PBEsol ΔSCF on r²SCAN+rVV10 geometries gives a surface In atom (bonded to 3 P, and to N of the adsorbate; 0.4 Å below the adsorbate-free surface's top heavy atom) beside the adsorbed product of the step Ti(NMe2)4 → Ti(NMe2)3* + NMe2* on InP(110) (clean surface) (0.68 nm⁻² coverage) (remark: its lab check passed, but had no case like this; its calibration, in a metal, may not carry over; the product may have lower forms) a core-level In 3d5/2 binding energy (from the vacuum level of the adsorbate-free surface, calibrated to one measured line) of 449.08 eV. HSE06 on r²SCAN+rVV10 geometries predicts that Hf0.25Zr0.75O2 (polar orthorhombic Pca2₁) doped with La on 12.5% of the cation sublattice and charge-balanced by vacancies on 3.12% of O sites (zero pressure, single Zr21Hf7La4O62 SQS realization, lowest switching path found with all atoms free to move independently, 32 f.u.) (remark: not checked against measurements; the polar phase is strongly distorted) has a switching barrier of 64.1 meV per formula unit. RPBE//r²SCAN+rVV10 gives a neutral In atom on Ga's site in clean GaSb(110) (1.58 nm² cell) (remark: r2SCAN+rVV10 missed its lab check) a segregation energy from the sixth atomic layer to the top atomic layer (negative if favourable) of -0.21 eV, a segregation energy from the sixth atomic layer to the second atomic layer (negative if favourable) of -0.15 eV, a segregation energy from the sixth atomic layer to the third atomic layer (negative if favourable) of 0.00 eV and a segregation energy from the sixth atomic layer to the fourth atomic layer (negative if favourable) of -0.01 eV. PBEsol ΔSCF on r²SCAN+rVV10 geometries gives a C atom (in C5H8O2; bonded to 3 H and C; one of 2 alike) of reacted acetylacetone (enol) (turned into C6H11O2 (with CH3 from the slab, on Si)) on α-cristobalite SiO2(101) slab terminated by 2.4 Me3SiO and 2.4 OH groups per nm² of surface (0.61 nm⁻² coverage) (remark: not checked against measurements; one of several forms of this termination; other products may be lower) a core-level C 1s binding-energy shift (relative to C bonded to 3 H and C in gaseous Hacac, a mean over 2 such atoms) of -1.71 eV. r²SCAN+rVV10 gives a 3-atom Bi cluster on hydroxylated monoclinic HfO2(-111), with 2.3 terminal OH and 2.3 bridging OH per nm² (unreacted with the surface) (remark: this method missed its lab check) an energy of the heaped or upright form less the flat-lying form of -0.02 eV. r2SCAN gives a Zn atom (bonded to 4 O; 3.84 Å from the defect) at an O vacancy (charge 0; the missing O was bonded to 3 Ga and 1 Zn; nearest metals Ga at 1.4 Å, Ga at 1.8 Å, Zn at 2.6 Å, Ga at 2.8 Å and Ga at 3.5 Å) in non-crystalline Ga-Zn oxide of metal composition Ga:Zn = 5:1 (remark: such values missed their lab check; a learned potential made the glass; includes a lasting rearrangement of the glass) a quadrupole coupling C_Q of ⁶⁷Zn of -11.9 MHz and a field-gradient asymmetry η of 0.64. LDA predicts that AbBcBbA BcCaCcB-stacked bilayer MoSi2N4 with parallel layer orientation (under 4 GPa of vertical compressive stress, atomic planes lettered upward, capitals mark anions) (remark: not checked against measurements) has an interlayer spacing between the facing atomic planes of 2.687 Å, an electrostatic potential step (vacuum above minus below) of 278.0 mV, an interlayer shear mode of rigid layers of 26.3 cm-1, an interlayer breathing mode of rigid layers of 49.5 cm-1 and a mean electrostatic potential at the upper layer's atoms minus the lower's of 270.9 mV. HSE06 + one-dimensional multiphonon theory predicts that a fluorine–aluminum defect pair (F_i–Al_Ga) in InGaZnO4 [P2/m] (cation-ordered cell, M = 2 μB at charge +1, M = 1 μB at charge 0) (remark: the same atoms are lower as another defect; the carrier changes its orbital on the way; from an extrapolated curve; such values missed their lab check badly, and real capture can be far faster) has a direct multiphonon capture cross-section at 300 K (hole capture at charge 0) of 1.1e-17 cm², a direct multiphonon capture cross-section at 150 K (hole capture at charge 0) of 1.2e-18 cm², a direct multiphonon capture cross-section at 450 K (hole capture at charge 0) of 2.9e-17 cm², a direct multiphonon capture coefficient at 300 K (hole capture at charge 0) of 9.1e-11 cm³/s and an activation energy of the capture cross-section near 300 K (hole capture at charge 0) of 0.07 eV. HISS gives a hydrogen–tungsten defect pair (H_i–W_Hf) in HfZrO4 [Pc] (net spin moment: 1 μB for charge 0, 2 μB for charge -1, metastable defect configuration for charge -1) (remark: the host also self-traps holes; such values missed their lab check) a vertical emission energy if radiative (hole capture at charge -1) of 3.20 eV. harmonic transition-state theory on r²SCAN+rVV10//rev-vdW-DF2 predicts that the reaction Si3H8* → SiH3SiH2* + SiH3* on Si-terminated CoSi2(111) precovered with 3.6 CO per nm² (cell cross-section 1.12 nm^2) (remark: the same calculation in rev-vdW-DF2 missed its lab check on clean surfaces' barriers; an adsorbed state may be short-lived) has a log10 of the backward rate constant in s⁻¹ (300 °C, per site at unit coverages) of -5.7. LAK on r²SCAN geometries gives a Ga atom (bonded to 4 O; 3.16 Å from the defect) at an O vacancy holding one H (charge -1; as H on metal; the missing O was bonded to 2 Ga and 1 Zn; nearest metals Ga at 1.6 Å, Zn at 1.7 Å, Ga at 1.9 Å, Ga at 2.9 Å and Zn at 3.4 Å) in amorphous In-Ga-Zn-O (In:Ga:Zn = 1:3:2) (remark: such values missed their lab check; a learned potential made the glass; it may ionize in a larger cell; metals trap two of the electrons, and in HSE06 such forms are almost never as stable as charge +1) a quadrupole coupling C_Q of ⁷¹Ga of 8.5 MHz. PBEsol (partly with r²SCAN force constants) + T-matrix and Boltzmann transport predicts that Ni on In's site in bixbyite In2O3 [Ia-3] (S6-symmetric In site, charge -1, 2 unpaired electrons, no free-carrier scattering, 1e20 defects/cm³) (remark: the same calculation in r2SCAN missed its lab check on dopants that give free carriers; the defect's scattering is probably a little low; leaves out scattering by the defect's spin or reorientation) has a mean phonon-defect scattering rate (0.5 THz) of 0.0094 ns⁻¹, a mean phonon-defect scattering rate (1 THz) of 0.14 ns⁻¹, a mean phonon-defect scattering rate (1.5 THz) of 0.74 ns⁻¹, a mean phonon-defect scattering rate (2 THz) of 2.5 ns⁻¹, a mean phonon-defect scattering rate (3 THz) of 25 ns⁻¹ and a mean phonon-defect scattering rate (4 THz) of 40 ns⁻¹. HISS predicts that magnesium on the titanium site (MgTi) in tetragonal SrTiO3 [I4/mcm] (spin-polarized, total moment 1 μB at charge state -1 and 0 μB at charge state -2) (remark: one charge is never the lowest (negative U); depends on the cell's size; may include a distortion of the host itself; from an extrapolated curve; such values missed their lab check) has a relaxation energy (charge -1, from the geometry of charge -2) of 1.34 eV and a Huang Rhys factor (charge -1, from the geometry of charge -2) of 34. collision-limit rate theory on r²SCAN-D4//ωB97X-D3(BJ) predicts that the gas-phase protolysis AlHF2 + H2 → AlH2F + HF (remark: the same calculation in ωB97M-V missed its lab check on rates; no saddle was found, and the real rate may be far lower) has a log10 of an upper bound on the rate constant in cm³ molecule⁻¹ s⁻¹ (100 °C, high-pressure limit) of -33.8, a log10 of an upper bound on the rate constant in cm³ molecule⁻¹ s⁻¹ (200 °C, high-pressure limit) of -28.3, a log10 of an upper bound on the rate constant in cm³ molecule⁻¹ s⁻¹ (300 °C, high-pressure limit) of -24.8 and a log10 of an upper bound on the rate constant in cm³ molecule⁻¹ s⁻¹ (400 °C, high-pressure limit) of -22.3. LAK with a full core hole on r²SCAN geometries gives an O atom (neighbours In at 2.09 Å (which has 5 O), In at 2.10 Å (6 O), In at 2.16 Å (5 O)) in non-crystalline In-Ga oxide of metal composition In:Ga = 1:1 (undefected host, quenched structure no. 5, broadening width 1 eV, energies corrected to reproduce the experimental peak in ZnO) (remark: not checked against measurements; a learned potential made the glass) a peak cross-section of the O K-edge absorption (1st of 4 peaks) of 0.97 Mb, a peak cross-section of the O K-edge absorption (2nd of 4 peaks) of 0.64 Mb, a peak cross-section of the O K-edge absorption (3rd of 4 peaks) of 0.65 Mb and a peak cross-section of the O K-edge absorption (4th of 4 peaks) of 0.40 Mb. PBE0-D3(BJ)/SMD//B3LYP-D4 gives OH⁻ attack on the Si-C bond of SiH-CH2 at one corner of cage Si4(CH2)6, the remaining corners capped with H, in water (cluster model of SiC) (3 additional explicit water molecules, 1 M etchant, direct pathway without an adduct, not the lowest path found) (remark: this method missed its lab check) a Gibbs energy barrier at 25 °C (largest rise from the reactants or any minimum reached first) of 143.0 kJ/mol. ωB97M-V//ωB97X-D3(BJ) gives TiCl3⁻ formation by DEA to gaseous TiCl3(Me-amd), with Me-amd as the neutral co-fragment (Me-amd: N,N'-dimethylacetamidinato) (remark: not checked against measurements) a thermochemical threshold energy at 0 K of 1.17 eV. harmonic transition-state theory on r²SCAN+rVV10//rev-vdW-DF2 gives SiI3OH(a) → SiI3(a) + OH(a) at the Si-terminated Mo5Si3(110) surface (remark: the same calculation in rev-vdW-DF2 missed its lab check on barriers; an adsorbed state has a lower form, perhaps behind a barrier; the path may rise further; only an estimate, as no saddle converged) a log10 of the forward rate constant in s⁻¹ (200 °C) of 9.7, a log10 of the forward rate constant in s⁻¹ (300 °C) of 10.3 and a log10 of the forward rate constant in s⁻¹ (400 °C) of 10.7. optB86b-vdW on r²SCAN geometries predicts that scandium impurity atoms dissolved in WSi2 [I4/mmm] (chemical-potential range limited by precipitation of the pure elements or by vacancies forming spontaneously, without other compounds as competing phases) (remark: the same calculation in r2SCAN missed its lab check; may not be converged with the cell's size; this route is in doubt) has an equilibrium activation energy of diffusion by W vacancies, from its most stable site (W-rich) of 9.31 eV and an equilibrium activation energy of diffusion by W vacancies, from its most stable site (Si-rich) of 8.31 eV. r2SCAN gives an O atom (bonded to 2 In and 2 Ga; 3.65 Å from the defect) at interstitial H (charge -1; as a hydroxyl; nearest metals Zn at 2.3 Å, In at 2.5 Å, Zn at 2.6 Å, In at 2.8 Å and In at 2.8 Å) in amorphous In-Ga-Zn-O (In:Ga:Zn = 2:1:3) (remark: such values missed their lab check; a learned potential made the glass; it may ionize in a larger cell; metals trap two of the electrons, and in HSE06 such forms are almost never as stable as charge +1) a quadrupole coupling C_Q of ¹⁷O of 2.56 MHz and a field-gradient asymmetry η of 0.66. HSE06 gives V_Al defect in the interface region of Al2O3 on Al0.25Ga0.75N(0001) (3.4 Å deep in Al0.25Ga0.75N from interface 1, the Ga-polar (0001) face of Al0.25Ga0.75N in contact with Al2O3, 4-fold N coordinated) (remark: one site in one model; this method missed its lab check) a transition level above valence band of amorphous Al2O3 (-1/-2) of 2.09 eV, a transition level below conduction band of amorphous Al2O3 (-1/-2) of 3.35 eV, a transition level above valence band of Al0.25Ga0.75N (-2/-3) of 2.49 eV, a transition level below conduction band of Al0.25Ga0.75N (-2/-3) of 1.22 eV, a transition level above valence band of amorphous Al2O3 (-2/-3) of 2.70 eV and a transition level below conduction band of amorphous Al2O3 (-2/-3) of 2.73 eV. r²SCAN-D4//ωB97X-D3(BJ) gives the exchange reaction SnCl2(g) + SiH2Cl2(g) → SnHCl(g) + SiHCl3(g) (remark: not checked against measurements; the saddle lies below the separated products) an activation enthalpy at 298 K (from separated reactants, singlet path) of 49.0 kJ/mol. r2SCAN predicts that an O atom (bonded to 4 In; 2.74 Å from the defect) at interstitial H (charge +1; as a hydroxyl; nearest metals In at 2.5 Å, In at 2.5 Å, In at 2.6 Å, In at 2.7 Å and In at 3.5 Å) in non-crystalline In-Zn oxide of metal composition In:Zn = 1:2 (remark: not checked against measurements; a learned potential made the glass; includes a lasting rearrangement of the glass; without the cell's charged background, about 0.2 eV higher per unit of positive charge; with the core hole its sign may differ) has an initial-state O 1s binding-energy shift (relative to its element's mean in the defect-free film) of -0.21 eV and an initial-state O 1s binding-energy shift (relative to the same atom without the defect) of -0.12 eV. r²SCAN+rVV10 gives a ferroelectric Pca2_1 ZrO2(111) film sandwiched between Ru(0001) electrodes under short-circuit conditions (8 cation planes thick, hcp Ru strained to fit the film, abrupt single-domain model, polarization counted from cubic fluorite, planes counted from the interface that the polarization points away from) (remark: not checked against measurements) a mean cation Bader charge in cation plane 1 of 2.58 e, a mean cation Bader charge in cation plane 2 of 2.68 e, a mean cation Bader charge in cation plane 3 of 2.68 e, a mean cation Bader charge in cation plane 4 of 2.68 e, a mean cation Bader charge in cation plane 5 of 2.68 e and a mean cation Bader charge in cation plane 6 of 2.68 e. r²SCAN+rVV10 gives a Cl atom (bonded to Si; one of 2 alike) of intact adsorbed SiMeCl3 on Ru(0001), with a quarter layer of O in hcp hollows (2×2) (coverage 0.99 per nm²) (remark: at best metastable, as a reacted form is lower) a bond length Cl-Si of 2.04 Å and a height above the adsorbate-free surface's top heavy atom of 4.6 Å. RPBE+D4 predicts that Ru at the coincidence interface of Rh(111) with two sheets of graphene (one solute atom per 0.81 nm², matched at 13:16 surface cells, rotated by 13.9°, graphene strained by -1.6% and -1.6%) (remark: the same calculation in r2SCAN missed its lab check; an idealized interface, with no sites tried inside the graphene; its dispersion energy is unsure; its electronic state is unsure) has a Rice-Wang change in the work of separation per solute atom (negative if embrittling) (solute on the graphene fracture surface) of 5.60 eV. PBEsol ΔSCF on r²SCAN+rVV10 geometries gives a C atom (in CO; bonded to O, and to 3 Co of the surface) of reacted COS (split into CO (on Co) and S (on Co)) on bare Co(0001) (coverage 1.19 per nm²) (remark: not checked against measurements; other products may be lower) a core-level C 1s binding-energy shift (relative to C bonded to O and S in gaseous COS, after adding the adsorbate-free surface's work function) of -4.81 eV. transition-state theory on PBEsol with r²SCAN+rVV10's prefactor gives a single W adatom on Mo(110) with Pt in a quarter of its top layer (remark: not checked against measurements; the added element's arrangement is assumed) a rate per path of hopping in the easiest direction (25 °C) of 1.1e-09 s⁻¹, a rate per path of hopping in the easiest direction (100 °C) of 2e-05 s⁻¹, a rate per path of hopping in the easiest direction (250 °C) of 1.5 s⁻¹ and a rate per path of hopping in the easiest direction (400 °C) of 780 s⁻¹. HSE06 gives a germanium–cadmium defect pair (GeGa–CdGa) in wurtzite GaN [P63mc] (charge +1, spin 1/2, about C1 symmetry, nucleus: Cd with 4 N at 2.13 to 2.27 Å, part of the defect, 2.27 Å from the atom with the most spin) a net spin on the atom (in its Voronoi cell) of 0.041 electrons, a net s spin on the atom (in its PAW sphere) of -0.017 electrons, a net p spin on the atom (in its PAW sphere) of 0.024 electrons, a net d spin on the atom (in its PAW sphere) of 0.041 electrons and a net f spin on the atom (in its PAW sphere) of 0.003 electrons. DD-PBE0 on HSE06 geometries predicts that C on N's site next to C on N's site in BN [F-43m] (charge +1, spin 1/2, about C2v symmetry, nucleus: B with 3 N at 1.56 to 1.57 Å and 1 C at 1.57 Å, 1.57 Å from the atom with the most spin, mean of 4 alike) has an isotropic ¹¹B hyperfine coupling a of -7.43 MHz, an axial ¹¹B hyperfine coupling b (A∥ = a + 2b) of 1.12 MHz, a quadrupole coupling eQVzz/h of ¹¹B of -1.03 MHz and a net spin on the atom (in its Voronoi cell) of 0.003 electrons. r²SCAN+rVV10 predicts that an adsorbed Rh 2-mer on O-modified W(110) (2×1 adlayer, θ = 1/2, threefold-coordinated sites) (energetically lowest form found, including reactive binding to the surface) (remark: this method missed its lab check; it reacts with the surface, and a lower structure may well be missing) has a binding energy per atom against isolated adatoms (positive if bound) of 0.15 eV and an energy per atom relative to the bulk metal of 0.19 eV. r²SCAN+rVV10 predicts that the reaction InCH3(g) → InCH3* (adsorption of a growth species) on bare InAs(110) (periodic surface cell, 1.57 nm²) (remark: not checked against measurements) has an adsorption energy (negative if bound) of -1.81 eV.